Calculated properties

formula; symmetry; theory; mean interband ε″ (800–2500 nm)
Ni3CuAl4; P4/mmm; DFT-r2SCAN; 13